Simulation summary

Within LAK, Nb3Al2N [P4_132] (r2SCAN lattice parameters and atomic positions) is found to have a ballistic-limit conductance per cross-sectional area, current crossing the (001) plane of 0.182 ×10¹⁵ S/m², a ballistic-limit conductance per cross-sectional area, current crossing the (110) plane of 0.185 ×10¹⁵ S/m² and a ballistic-limit conductance per cross-sectional area, current crossing the (111) plane of 0.187 ×10¹⁵ S/m². Ta2OsB2 [P4/mnc] (r2SCAN structure) was studied in LAK, where its ballistic-limit conductance per cross-sectional area, current crossing the (001) plane equals 0.433 ×10¹⁵ S/m², its ballistic-limit conductance per cross-sectional area, current crossing the (100) plane equals 0.405 ×10¹⁵ S/m², its ballistic-limit conductance per cross-sectional area, current crossing the (110) plane equals 0.395 ×10¹⁵ S/m², its ballistic-limit conductance per cross-sectional area, current crossing the (101) plane equals 0.424 ×10¹⁵ S/m² and its ballistic-limit conductance per cross-sectional area, current crossing the (111) plane equals 0.419 ×10¹⁵ S/m². zirconium disilicide [Cmcm] was studied in LAK (remark: not checked against measurements), where its ballistic-limit conductance per cross-sectional area, current crossing the (001) plane equals 0.373 ×10¹⁵ S/m², its ballistic-limit conductance per cross-sectional area, current crossing the (100) plane equals 0.328 ×10¹⁵ S/m², its ballistic-limit conductance per cross-sectional area, current crossing the (010) plane equals 0.204 ×10¹⁵ S/m², its ballistic-limit conductance per cross-sectional area, current crossing the (110) plane equals 0.324 ×10¹⁵ S/m², its ballistic-limit conductance per cross-sectional area, current crossing the (101) plane equals 0.343 ×10¹⁵ S/m² and its ballistic-limit conductance per cross-sectional area, current crossing the (011) plane equals 0.368 ×10¹⁵ S/m². cuprostibite (dicopper antimonide) was studied in RPBE (remark: not checked against measurements), where its ballistic-limit conductance per cross-sectional area, current crossing the (001) plane equals 0.598 ×10¹⁵ S/m², its ballistic-limit conductance per cross-sectional area, current crossing the (100) plane equals 0.677 ×10¹⁵ S/m², its ballistic-limit conductance per cross-sectional area, current crossing the (110) plane equals 0.660 ×10¹⁵ S/m², its ballistic-limit conductance per cross-sectional area, current crossing the (101) plane equals 0.647 ×10¹⁵ S/m², its ballistic-limit conductance per cross-sectional area, current crossing the (111) plane equals 0.651 ×10¹⁵ S/m² and its ⟨G/A⟩ in the ballistic limit, averaged over all plane normals equals 0.647 ×10¹⁵ S/m². SrMg2Pd [Cmcm] (r²SCAN meta-GGA geometry, axes labelled b, c, a from longest to shortest) was studied in hybrid DFT (HSE06), where its ballistic-limit conductance per cross-sectional area, current crossing the (001) plane equals 0.572 ×10¹⁵ S/m², its ballistic-limit conductance per cross-sectional area, current crossing the (100) plane equals 0.455 ×10¹⁵ S/m², its ballistic-limit conductance per cross-sectional area, current crossing the (010) plane equals 0.305 ×10¹⁵ S/m², its ballistic-limit conductance per cross-sectional area, current crossing the (110) plane equals 0.464 ×10¹⁵ S/m², its ballistic-limit conductance per cross-sectional area, current crossing the (101) plane equals 0.514 ×10¹⁵ S/m² and its ballistic-limit conductance per cross-sectional area, current crossing the (011) plane equals 0.517 ×10¹⁵ S/m². Within DFT (r2SCAN), Nb5Pd4P4 [I4/m] (r2SCAN structure) is found to have a ballistic-limit conductance per cross-sectional area, current crossing the (001) plane of 0.336 ×10¹⁵ S/m², a ballistic-limit conductance per cross-sectional area, current crossing the (100) plane of 0.318 ×10¹⁵ S/m², a ballistic-limit conductance per cross-sectional area, current crossing the (110) plane of 0.319 ×10¹⁵ S/m², a ballistic-limit conductance per cross-sectional area, current crossing the (101) plane of 0.333 ×10¹⁵ S/m² and a ballistic-limit conductance per cross-sectional area, current crossing the (111) plane of 0.329 ×10¹⁵ S/m². L11 PtCu [R-3m] (r2SCAN lattice parameters and atomic positions) was studied in LAK, where its ballistic-limit conductance per cross-sectional area, current crossing the (0001) plane equals 0.495 ×10¹⁵ S/m², its ballistic-limit conductance per cross-sectional area, current crossing the (10-10) plane equals 1.00 ×10¹⁵ S/m², its ballistic-limit conductance per cross-sectional area, current crossing the (11-20) plane equals 1.04 ×10¹⁵ S/m² and its ballistic-limit conductance per cross-sectional area, current crossing the (10-11) plane equals 1.01 ×10¹⁵ S/m². BaTl2 [P6_3/mmc] (r2SCAN lattice parameters and atomic positions) was studied in hybrid DFT (HSE06), where its ballistic-limit conductance per cross-sectional area, current crossing the (0001) plane equals 0.0513 ×10¹⁵ S/m², its ballistic-limit conductance per cross-sectional area, current crossing the (10-10) plane equals 0.0736 ×10¹⁵ S/m², its ballistic-limit conductance per cross-sectional area, current crossing the (11-20) plane equals 0.0739 ×10¹⁵ S/m² and its ballistic-limit conductance per cross-sectional area, current crossing the (10-11) plane equals 0.0698 ×10¹⁵ S/m².